Simulation summary

crystal & space group & method & cV(298 K) [J/(g K)] \\
\hline
Cu2(PO4)F & C2/c & DFT (r2SCAN) & 0.591 \\
K2CuAs & Cmcm & r²SCAN+rVV10 & 0.445 \\
ScIn(PO4)2 & I-4m2 & DFT (r2SCAN) & 0.559 \\
CaRh2O4 & Pnma & DFT (r2SCAN) & 0.422 \\
LuTiO3 perovskite & - & r²SCAN+U & 0.362 \\
Zn4B2S6O25 & P-3 & DFT (r2SCAN) & 0.649 \\
LaAu2O4 & C2/c & DFT (r2SCAN) & 0.243 \\
Al(OH)2I·2H2O & C2/c & r²SCAN+rVV10 & 0.736 \\
BaHgO2 & R-3m & DFT (r2SCAN) & 0.235 \\
Ca3Ce2ZrN6 & C2/m & DFT (r2SCAN) & 0.438 \\
Cu4CoGe2S7 & C2 & DFT (r2SCAN) & 0.460 \\
BaAg2GeS4 & I222 & DFT (r2SCAN) & 0.334 \\
manganese metavanadate & C2/c & r²SCAN+U & 0.652 \\
magnesite (magnesium carbonate) & - & DFT (r2SCAN) & 0.878 \\
barium nitridoborate & P2_12_12_1 & DFT (r2SCAN) & 0.345 \\
SrCu2O2 & I4_1/amd & DFT (r2SCAN) & 0.431 \\
Ba3Tm4O9 & R32 & DFT (r2SCAN) & 0.277 \\
PbNiF6 & R-3 & r²SCAN+U & 0.448 \\
half-Heusler HfPdSn & F-43m & DFT (r2SCAN) & 0.178 \\
DyCuS2 & Pnma & DFT (r2SCAN) & 0.319 \\
SrZrTeO6 & P312 & DFT (r2SCAN) & 0.420 \\
GaAl3O6 & P-1 & DFT (r2SCAN) & 0.663 \\
Cu2GaAlSe4 & I-42m & DFT (r2SCAN) & 0.345 \\
silver orthophosphate & Pmn2_1 & DFT (r2SCAN) & 0.366 \\